First-principles data

## ScTi₂Fe₃ [#123]
MVS results
DOS near E_F (about ±0.4 eV): 0.928 states/eV per atom

## Cu3Ge [Pm-3m]
WC results
computed energy gap: 0.00 eV